Calculated properties

Crystal & Space group & System & Functional & Remark & Substitution energy [eV] \\
\hline
orthorhombic La2Rh4AgAs3 & #21 & copper on the rhodium site (site 2 of 3), substituted fraction x = 1/12 & PET-OMat-S (machine-learned potential) & - & 1.0 \\
rhombohedral InCoF6 & #148 & zinc on the indium site, substituted fraction x = 1/4 & MS-PBEl & doubtful: it includes the strain energy of another functional's geometry & 1.3 \\
cubic inverse perovskite Ca3SiO & - & phosphorus on the silicon site, substituted fraction x = 1/7 & r2SCAN+D3(BJ)-ATM & - & -0.8 \\
hexagonal Hf3Ir2Au3 & #189 & palladium on the gold site, substituted fraction x = 1/9 & GGA-PBEsol & - & -0.2 \\
epsilon-indium(II) selenide & #187 & cadmium on the selenium site (site 1 of 2), substituted fraction x = 1/16 & vdW-DF2 & doubtful & 1.7 \\
orthorhombic TiMo3Te8 & #25 & iodine on the tellurium site (site 3 of 4), substituted fraction x = 1/16 & DFT-LDA & doubtful: it includes the strain energy of another functional's geometry & -0.9 \\
PbO2 & Pnma & Re substituting for Pb, 1 in 8 & MS0 & doubtful: it includes the strain energy of another functional's geometry & -3.7 \\
Ga2Te5 & I4/m & Ta substituting for Ga, 1 in 8 & WC & doubtful: it includes the strain energy of another functional's geometry & 2.3 \\
monoclinic CsKO2 & #15 & strontium on the potassium site, substituted fraction x = 1/8 & r2SCAN meta-GGA & - & -0.4 \\
orthorhombic LaY2AlO6 & #31 & scandium on the lanthanum site, substituted fraction x = 1/4 & GGA-PBEsol & - & -0.6 \\
hexagonal MnFe & #187 & chromium on the iron site, substituted fraction x = 1/18 & r2SCAN+rVV10 & - & 0.0 \\
orthorhombic AgCuNiSn & #40 & gold on the copper site, substituted fraction x = 1/8 & HSE06 hybrid DFT & - & 0.1 \\
monoclinic Ru3Pt4NiAl4 & #8 & lead on the platinum site (next to 3 Al and 5 Ru), substituted fraction x = 1/12 & r2SCAN+SOC & doubtful: it includes the strain energy of another functional's geometry & 2.0 \\
triclinic MoVS3Se & #1 & antimony on the molybdenum site (next to 4 S and 2 Se), substituted fraction x = 1/4 & SevenNet-l3i5 (machine-learned potential) & doubtful: it includes the strain energy of another functional's geometry & 3.9 \\
trigonal Rh2Pd & #164 & gold on the palladium site, substituted fraction x = 1/9 & r2SCAN meta-GGA & - & 0.2 \\
tetragonal LaFeCN & #129 & cobalt on the iron site, substituted fraction x = 1/8 & r2SCAN meta-GGA & doubtful: the cells may be in different spin or electronic states, so their differences needn't come from the stated change & -0.6 \\
rhombohedral Ca3Ag2Al7 & #166 & palladium on the silver site, substituted fraction x = 1/8 & r2SCAN meta-GGA & - & -1.4 \\
AlVO4 & P2/c & Ge substituting for Al, 1 in 4 & r2SCAN+D3(BJ)-ATM & - & 3.8 \\
monoclinic La3Pd4Ge4 & #12 & gallium on the germanium site (5-fold site), substituted fraction x = 1/12 & HSE06 hybrid DFT & - & 0.1 \\
monoclinic Pb3Sn2S4Se & #5 & copper on the lead site (site 3 of 3), substituted fraction x = 1/15 & r2SCAN meta-GGA & - & 1.2 \\
Cr2Ir & Fd-3m & Sb substituting for Cr, 1 in 16 & GGA-PBEsol & - & 2.4 \\
rhombohedral CaCdC2O6 & #148 & lutetium on the calcium site, substituted fraction x = 1/4 & r2SCAN meta-GGA & - & 1.2 \\
orthorhombic Ti4GeN2 & #63 & tin on the germanium site, substituted fraction x = 1/6 & DFT-LDA & doubtful: it includes the strain energy of another functional's geometry & 1.5 \\
monoclinic TaW3S2Se6 & #6 & iodine on the selenium site (site 5 of 6), substituted fraction x = 1/12 & PET-OMat-S (machine-learned potential) & doubtful: it includes the strain energy of another functional's geometry & 1.6 \\